initially bare monoclinic HfO2(-111), then modified (O replaced by S: 0.8 per nm²), recoil ejection of S from the surface, kick along the outward normal to the S atom, which has 3 S-Hf bonds to the surface and is outermost, 1.31 nm² cell at 0 K
functional: r2SCAN molecular dynamics
remark: not checked against measurements; from the kinematics of one elastic head-on hit from behind, so not a sputtering threshold
minimum He projectile energy E_min for the threshold recoil: 21.5 eV
minimum Ne projectile energy E_min for the threshold recoil: 8.93 eV
minimum Ar projectile energy E_min for the threshold recoil: 8.57 eV
minimum Kr projectile energy E_min for the threshold recoil: 10.6 eV
minimum Xe projectile energy E_min for the threshold recoil: 13.4 eV
threshold incident electron energy E_th for knock-on ejection: 112 keV

rearranged form of amorphous Al2O3 with OH, then modified (added HCl: 3.6 per nm²), recoil ejection of Cl from the surface, kick along the outward normal to the Cl atom, which has no covalent bonds to the surface and is outermost, 1.11 nm² cell at 0 K
functional: r2SCAN molecular dynamics
remark: not checked against measurements; it's an ion on the surface but leaves neutral, so this includes moving an electron; a learned potential made the glass; from the kinematics of one elastic head-on hit from behind, so not a sputtering threshold
minimum He projectile energy E_min for the threshold recoil: 18.2 eV
minimum Ne projectile energy E_min for the threshold recoil: 7.18 eV
minimum Ar projectile energy E_min for the threshold recoil: 6.66 eV
minimum Kr projectile energy E_min for the threshold recoil: 7.95 eV
minimum Xe projectile energy E_min for the threshold recoil: 9.92 eV
threshold incident electron energy E_th for knock-on ejection: 97.9 keV

initially bare amorphous InGaZnO4, then modified (added HBr: 3.4 per nm²), recoil ejection of Br from the surface, kick along the outward normal to the Br atom, which has 1 Br-In bond to the surface and is outermost, 1.16 nm² cell at 0 K
functional: r2SCAN molecular dynamics
remark: not checked against measurements; the fragment may still share charge with the slab where its flight was stopped; a learned potential made the glass; from the kinematics of one elastic head-on hit from behind, so not a sputtering threshold
minimum He projectile energy E_min for the threshold recoil: 24.6 eV
minimum Ne projectile energy E_min for the threshold recoil: 6.95 eV
minimum Ar projectile energy E_min for the threshold recoil: 5.04 eV
minimum Kr projectile energy E_min for the threshold recoil: 4.48 eV
minimum Xe projectile energy E_min for the threshold recoil: 4.76 eV
threshold incident electron energy E_th for knock-on ejection: 143 keV

initially bare W(110), then modified (added O: 4.7 per nm²), recoil ejection of W from the surface, kick along the outward normal to the W atom, which has 10 W-W and 2 W-O bonds to the surface and lies 1.15 Å below the highest atom, 0.85 nm² cell at 0 K
functional: r2SCAN molecular dynamics
remark: this method missed its lab check on differences between elements' cohesive energies; the free atom's calculated spin isn't the real one's; it probably has to squeeze past another atom; from the kinematics of one elastic head-on hit from behind, so not a sputtering threshold
minimum He projectile energy E_min for the threshold recoil: 147 eV
minimum Ne projectile energy E_min for the threshold recoil: 34.4 eV
minimum Ar projectile energy E_min for the threshold recoil: 20.9 eV
minimum Kr projectile energy E_min for the threshold recoil: 14.2 eV
minimum Xe projectile energy E_min for the threshold recoil: 12.6 eV
threshold incident electron energy E_th for knock-on ejection: 634 keV